Calculated properties

Calculations on gaseous AuF (name: gold monofluoride) with binary-encounter-Bethe (BEB) theory on G0W0 levels//ωB97X-D3(BJ) (remark: not checked against measurements) yield an electron-impact total ionization cross section (TICS) at 12 eV of 0.154 Å², an electron-impact total ionization cross section (TICS) at 15 eV of 1.09 Å², an electron-impact total ionization cross section (TICS) at 20 eV of 2.87 Å², an electron-impact total ionization cross section (TICS) at 30 eV of 5.19 Å², an electron-impact total ionization cross section (TICS) at 50 eV of 7.20 Å² and an electron-impact total ionization cross section (TICS) at 70 eV of 7.80 Å².